[HSE06 ΔSCF on r2SCAN+rVV10 geometries] amorphous SiO2 surface with OH at an areal density of 4.1 nm⁻², C atom (in C12H33HfN4; bonded to 2 H, N and C; C-N 1.46 Å, C-C 1.53 Å; one of 3 alike) of reacted Hf(NEtMe)4 (turned into C12H33HfN4 (with H from the slab, on O)), θ = 0.69 nm⁻² (remark: its lab check passed, but had no case like this; one small patch, and a learned potential made the glass; the surface is metastable, as it has a lower form; other products may be lower): core-level C 1s binding energy (from the vacuum level of the adsorbate-free surface, calibrated to one measured line) = 290.22 eV
[PBEsol ΔSCF on r2SCAN+rVV10 geometries] Ru(0001) with a quarter monolayer of atomic oxygen adsorbed at hcp hollows in a (2×2) arrangement, C atom (bonded to 2 H, C and S) of intact adsorbed BuSH, θ = 0.99 nm⁻² (remark: its lab check passed, but had no case like this): core-level C 1s binding energy (from the Fermi level, calibrated to one measured line) = 284.87 eV
[PBEsol ΔSCF on r2SCAN+rVV10 geometries] Mo(110) slab with a p(2×1) array of O adatoms in threefold-coordinated hollows (½ monolayer), C atom (in C4H10AlO; bonded to 3 H and C; one of 2 alike) of reacted AlMe2(OiPr) (split into C4H10AlO (on Mo and O) and CH3 (on Mo)), θ = 0.89 nm⁻² (remark: its lab check passed, but had no case like this; other products may be lower; the hole is probably overscreened in this small cell): core-level C 1s binding energy (from the Fermi level, calibrated to one measured line) = 285.11 eV
[PBEsol ΔSCF on r2SCAN+rVV10 geometries] hydroxylated monoclinic HfO2(-111), with 2.3 terminal OH and 2.3 bridging OH per nm², C atom (bonded to 3 H and C; one of 3 alike) of intact adsorbed GaEt3, coverage 0.76 per nm² (remark: its lab check passed, but had no case like this): core-level C 1s binding energy (from the vacuum level of the adsorbate-free surface, calibrated to one measured line) = 289.42 eV